formula & symmetry & system & theory & remark & result \\
\hline
molybdenum monocarbide (MoC) & P-6m2 & tin impurity atoms dissolved, rich limits from the elemental reference phases or the onset of spontaneous vacancy formation, neglecting secondary compound phases & r2SCAN & not checked against measurements & activation energy for interstitial diffusion at equilibrium under Mo-rich conditions, referenced to the most stable site 9.22 eV; activation energy for interstitial diffusion at equilibrium under C-rich conditions, referenced to the most stable site 9.64 eV \\
MgZnO2 & Pmc21 & Ce on Zn's site, an ordered alloy & r2SCAN with HSE06 band edges & an unsure finite-size correction; such peaks were too low in GaN; not checked against measurements & peak photon energy emitted if hole capture by the +1 charge state is radiative 1.28 eV \\
the reaction CH2* → CH* + H* on Si-terminated IrSi(011) (axes b < a < c) precovered with 7.6 Si per nm² & - & 1.57 nm² cell & r2SCAN+rVV10//rev-vdW-DF2 & the same calculation in rev-vdW-DF2 missed its lab check on clean surfaces' barriers & activation energy from the adsorbed reactant 1.36 eV; activation barrier for the back reaction starting from separately adsorbed products 1.96 eV; TS energy shift, covered minus clean surface, gas-referenced -0.83 eV \\
clean AlN(10-10) & - & C atom (in C2H6N; bonded to 3 H and N; C-N 1.42 Å) of the adsorbed product of the step Ti(NMe2)4 → Ti(NMe2)3* + NMe2*, at a coverage of 1.08/nm² & r2SCAN+rVV10 & the product may have lower forms & shortest C-H bond distance 1.09 Å; d_max(C–H) 1.17 Å; height above the topmost non-hydrogen atom of the adsorbate-free surface 2.2 Å \\